Simulation summary

GaAs (110) covered by TaC (100); r2SCAN+rVV10 with HSE06 band edges (remark: this method failed a lab check: a barrier's change between two metals on one substrate); barrier height Φ_Bn: 0.93 eV; barrier height Φ_Bp: 0.38 eV
Re3B on Si (100); r2SCAN with HSE06 band edges (remark: this method failed its lab check); barrier height Φ_Bn: 0.42 eV; barrier height Φ_Bp: 0.70 eV
Ca (111)/YOF (0001) interface; r2SCAN+rVV10 with HSE06 band edges; barrier height Φ_Bn: 1.23 eV
W (110)/LaScO3 (100) interface; r2SCAN+rVV10 with HSE06 band edges; barrier height Φ_Bn: 1.58 eV